First-principles data

## monoclinic Hf₀.₅Zr₀.₅O₂, space group P21/c, doped with aluminum (6.25% of cation sites) and containing 1.56% compensating oxygen vacancies, unstressed, disorder represented by a single Hf₁₅Zr₁₅Al₂O₆₃ quasirandom cell
r2SCAN meta-GGA results
remark: not checked against measurements
shortest edge of the pseudocubic cell: 5.131 Å
middle edge of the pseudocubic cell: 5.161 Å
longest edge of the pseudocubic cell: 5.314 Å

## antipolar orthorhombic Pbca ZrO₂ with a silicon cation fraction of 6.25%, lattice-matched to the polar phase's (111) plane under -1% biaxial strain, own minimum-energy orientation, cation disorder from a single Zr₃₀Si₂O₆₄ SQS
r2SCAN+rVV10 results
remark: not checked against measurements
shortest edge of the pseudocubic cell: 5.015 Å
middle edge of the pseudocubic cell: 5.053 Å
longest edge of the pseudocubic cell: 5.221 Å

## monoclinic Hf₀.₅Zr₀.₅O₂, space group P21/c, doped with calcium (6.25% of cation sites) and containing 3.12% compensating oxygen vacancies, lattice-matched to the polar phase's (111) plane under +2% biaxial strain, own minimum-energy orientation, cation disorder from a single Hf₁₅Zr₁₅Ca₂O₆₂ SQS
r2SCAN+rVV10 results
remark: not checked against measurements
shortest edge of the pseudocubic cell: 4.973 Å
middle edge of the pseudocubic cell: 5.138 Å
longest edge of the pseudocubic cell: 5.329 Å

## antipolar orthorhombic Pbca Hf₀.₅Zr₀.₅O₂ with a titanium cation fraction of 6.25%, lattice-matched to the polar phase's (001) plane under 0% biaxial strain, own minimum-energy orientation, cation disorder from a single Hf₁₅Zr₁₅Ti₂O₆₄ SQS
DFT-LDA results
remark: not checked against measurements
shortest edge of the pseudocubic cell: 4.952 Å
middle edge of the pseudocubic cell: 4.976 Å
longest edge of the pseudocubic cell: 5.185 Å

## polar Pca2₁ phase of Hf₀.₅Zr₀.₅O₂ with 6.25 cat.% Gd and compensating vacancies on 1.56% of O sites, lattice-matched to the polar phase's (001) plane under 0% biaxial strain, own minimum-energy orientation, cation disorder from a single Hf₁₅Zr₁₅Gd₂O₆₃ SQS
r2SCAN meta-GGA results
remark: not checked against measurements
shortest edge of the pseudocubic cell: 5.070 Å
middle edge of the pseudocubic cell: 5.110 Å
longest edge of the pseudocubic cell: 5.284 Å

## antipolar Pbca phase of Hf₀.₅Zr₀.₅O₂ with Mg substituted on 3.12% of the cation sites and 1.56% of the O sites vacant for charge compensation, lattice-matched to the polar phase's (001) plane under 0% biaxial strain, own minimum-energy orientation, cation disorder from a single Zr₁₆Hf₁₅MgO₆₃ SQS
DFT (PBEsol) results
remark: not checked against measurements
shortest edge of the pseudocubic cell: 5.033 Å
middle edge of the pseudocubic cell: 5.059 Å
longest edge of the pseudocubic cell: 5.234 Å

## polar Pca2₁ phase of Hf₀.₅Zr₀.₅O₂ with 6.25 cat.% La and compensating vacancies on 1.56% of O sites, lattice-matched to the polar phase's (001) plane under +2% biaxial strain, own minimum-energy orientation, cation disorder from a single Hf₁₅Zr₁₅La₂O₆₃ SQS
DFT (PBEsol) results
remark: not checked against measurements
shortest edge of the pseudocubic cell: 5.004 Å
middle edge of the pseudocubic cell: 5.161 Å
longest edge of the pseudocubic cell: 5.377 Å

## antipolar Pbca phase of ZrO₂ with Sr substituted on 3.12% of the cation sites and 1.56% of the O sites vacant for charge compensation, lattice-matched to the polar phase's (001) plane under +3% biaxial strain, own minimum-energy orientation, cation disorder from a single Zr₃₁SrO₆₃ SQS
DFT-LDA results
remark: not checked against measurements
shortest edge of the pseudocubic cell: 4.871 Å
middle edge of the pseudocubic cell: 5.172 Å
longest edge of the pseudocubic cell: 5.379 Å

## antipolar orthorhombic (Pbca) ZrO₂ with Mo on 12.5% of the cation sites and charge-compensating vacancies on 6.25% of the cation sites, unstressed, disorder represented by a single Zr₂₆Mo₄O₆₄ quasirandom cell
DFT-LDA results
remark: not checked against measurements
shortest edge of the pseudocubic cell: 4.935 Å
middle edge of the pseudocubic cell: 5.016 Å
longest edge of the pseudocubic cell: 5.189 Å

## tetragonal (P42/nmc) HfO2 with La on 6.25% of the cation sites, Sc on 6.25% of the cation sites and compensating vacancies on 3.12% of the O sites, stress-free, one quasi-random Hf28La2Sc2O62 cell
HSE06 hybrid DFT results
remark: not checked against measurements; the tetragonal cell is distorted, and is tetragonal only on average
shortest edge of the pseudocubic cell: 5.098 Å
middle edge of the pseudocubic cell: 5.104 Å
longest edge of the pseudocubic cell: 5.175 Å

## polar Pca2₁ phase of HfO₂ with 3.12 cat.% Ca and compensating vacancies on 1.56% of O sites, lattice-matched to the polar phase's (001) plane under -3% biaxial strain, own minimum-energy orientation, cation disorder from a single Hf₃₁CaO₆₃ SQS
r2SCAN meta-GGA results
remark: not checked against measurements
shortest edge of the pseudocubic cell: 4.883 Å
middle edge of the pseudocubic cell: 5.093 Å
longest edge of the pseudocubic cell: 5.309 Å

## antipolar Pbca phase of HfO₂ with Al substituted on 12.5% of the cation sites and 3.12% of the O sites vacant for charge compensation, unstressed, disorder represented by a single Hf₂₈Al₄O₆₂ quasirandom cell
DFT (PBEsol) results
remark: not checked against measurements
shortest edge of the pseudocubic cell: 4.961 Å
middle edge of the pseudocubic cell: 5.017 Å
longest edge of the pseudocubic cell: 5.162 Å

## carbon-doped tetragonal-phase ZrO₂ (P42/nmc), doping level 3.12% of cation sites, unstressed, disorder represented by a single Zr₃₁CO₆₄ quasirandom cell
HSE06 hybrid DFT results
remark: not checked against measurements; the tetragonal cell is distorted, and is tetragonal only on average
shortest edge of the pseudocubic cell: 5.089 Å
middle edge of the pseudocubic cell: 5.103 Å
longest edge of the pseudocubic cell: 5.222 Å

## Sc:Hf₀.₅Zr₀.₅O₂ in the non-polar Pbcn phase, with Sc on 6.25% of cation sites and compensating V_O on 1.56% of O sites, unstressed, disorder represented by a single Hf₁₅Zr₁₅Sc₂O₆₃ quasirandom cell
r2SCAN meta-GGA results
remark: not checked against measurements
shortest edge of the pseudocubic cell: 4.951 Å
middle edge of the pseudocubic cell: 5.231 Å
longest edge of the pseudocubic cell: 5.715 Å

## dual cation-doped m-HfO₂ (P21/c) with La on 6.25% and Gd on 6.25% of cation sites and charge-compensating vacancies on 3.12% of O sites, unstressed, disorder represented by a single Hf₂₈La₂Gd₂O₆₂ quasirandom cell
r2SCAN+rVV10 results
remark: not checked against measurements
shortest edge of the pseudocubic cell: 5.133 Å
middle edge of the pseudocubic cell: 5.230 Å
longest edge of the pseudocubic cell: 5.294 Å

## antipolar Pbca phase of ZrO₂ with Al substituted on 6.25% of the cation sites and 1.56% of the O sites vacant for charge compensation, lattice-matched to the polar phase's (111) plane under +2% biaxial strain, own minimum-energy orientation, cation disorder from a single Zr₃₀Al₂O₆₃ SQS
r2SCAN meta-GGA results
remark: not checked against measurements
shortest edge of the pseudocubic cell: 5.104 Å
middle edge of the pseudocubic cell: 5.121 Å
longest edge of the pseudocubic cell: 5.292 Å